First-principles data

When Bi substituting for P (site 3 of 5) in ordered NbAs0.125P0.875 (No. 38) (1 out of 14) is calculated with HSE, the substitution energy E_sub is 3.99 eV.
When As substituting for Se (next to 4 Cu) in Cu4TeSe5 (Pmmn) (1 in 20) is calculated with WC (remark: doubtful: it includes the strain energy of another functional's geometry), the substitution energy E_sub is 0.70 eV.
When Ni substituting for Al (14-fold site) in Ru2PtAl3 (No. 65) (1 out of 12) is calculated with HSE, the substitution energy E_sub is 2.88 eV.
When S substituting for Se (3-fold site) in a sheet of Bi2Sb2Se3Te3 (1 out of 6) is calculated with GGA-PBEsol, the substitution energy E_sub is 0.07 eV.
We ran r²SCAN on Ru substituting for Sr in cubic perovskite strontium ferrate(IV) (1 out of 8) (remark: doubtful) and found that its substitution energy E_sub is 7.02 eV.
We ran AM05 on K substituting for Sr in beta-strontium hafnium sulfide (1 out of 8) (remark: doubtful: it includes the strain energy of another functional's geometry) and found that its substitution energy E_sub is 3.41 eV.
When Si substituting for In in MAX-phase Zr2InN (1 out of 8) is calculated with DFT-LDA (remark: doubtful: it includes the strain energy of another functional's geometry), the substitution energy E_sub is 0.18 eV.
We ran HSE on F substituting for O in AgZn2AlO4 (I-42m) (1 in 20) (remark: doubtful: it includes the strain energy of another functional's geometry) and found that its substitution energy E_sub is 0.04 eV.
When Se substituting for O (site 1 of 9) in calcium metasilicate-walstromite (1 out of 36) is calculated with HSE (remark: doubtful: it includes the strain energy of another functional's geometry), the substitution energy E_sub is 4.87 eV.
We ran GGA-PBEsol on Sb substituting for Te in Ag2HgGeS2Te2 (No. 42) (1 out of 8) and found that its substitution energy E_sub is 0.51 eV.
When O substituting for N in Ga4NAs2Sb (I-42m) (1 in 4) is calculated with r2SCAN+D3(BJ)-ATM, the substitution energy E_sub is -1.26 eV.
When Sb substituting for Mo in MoIr3 (P63/mmc) (1 in 6) is calculated with GGA-PBEsol, the substitution energy E_sub is 1.95 eV.
We ran r2SCAN+D3(BJ) on Si substituting for P in B4PAs2Sb (No. 25) (1 out of 8) and found that its substitution energy E_sub is 1.01 eV.
When Zn substituting for Al (next to 11 Al, 2 Cu, 1 Ir and 1 Ru) in RuIrCu2Al8 (No. 21) (1 out of 24) is calculated with GGA-PBEsol, the substitution energy E_sub is 0.60 eV.
We ran SOGGA on Al substituting for Ti in TiS2 (I41/amd) (1 in 8) and found that its substitution energy E_sub is 2.15 eV.
We ran PET-MAD-S 1.6 (machine-learned potential) on Se substituting for S in alpha-tin(II) sulfide (No. 62) (1 out of 16) and found that its substitution energy E_sub is 0.14 eV.
We ran DFT-LDA on Au substituting for Mg (site 2 of 3) in Mg6LaCu2 (No. 123) (1 out of 24) (remark: doubtful: it includes the strain energy of another functional's geometry) and found that its substitution energy E_sub is -1.29 eV.
We ran HSE on Pb substituting for Si (site 1 of 3) in Ru6ZnSi5 (No. 12) (1 out of 10) and found that its substitution energy E_sub is 3.95 eV.
We ran GGA-PBEsol on Ag substituting for Cu in NaTl3Cu4Te2O12 (C2/m) (1 in 8) (remark: not the ground state) and found that its substitution energy E_sub is 1.19 eV.
When Ir substituting for Ru in Ru2FeAl (No. 166) (1 out of 16) is calculated with PET-OMat-S (machine-learned potential), the substitution energy E_sub is -0.54 eV.
When W substituting for Zr in HfZrNi2Ge4 (No. 99) (1 out of 4) is calculated with HSE, the substitution energy E_sub is 2.78 eV.
We ran r2SCAN+D4 on Bi substituting for Se in a sheet of Ga2SeS (1 in 8) (remark: doubtful: it includes the strain energy of another functional's geometry) and found that its substitution energy E_sub is 2.66 eV.
When Sn substituting for Bi (site 2 of 2) in Sr3BiO6 (No. 148) (1 out of 4) is calculated with GGA-PBEsol, the substitution energy E_sub is -0.31 eV.
When Ga substituting for V (next to 6 Se) in Hf3V2Se9Te (P3m1) (1 in 6) is calculated with r2SCAN+D3(BJ), the substitution energy E_sub is 1.36 eV.